DFT (r2SCAN) gives the Mn atom at the Mo/Ta coincidence interface with Mo(110) ∥ bcc Ta(110) (preferred site, one solute per 0.63 nm², interface cell of 9:8 surface cells, relative rotation 19.5°, strain applied to Ta 1.1% and 1.1%) (remark: an idealized interface, with no sites tried inside the Ta; an atom of the conductor has entered the other material) a r_min(Mn–Mo) measured from the solute of 2.52 Å, a r_min(Mn–Ta) measured from the solute of 2.62 Å, a net atomic charge of the Mn solute (Bader) of -0.45 e, a Hirshfeld magnetic moment of the manganese solute of 2.33 Bohr magnetons and a Voronoi polyhedral volume of the Mn solute atom of 15.2 Å3.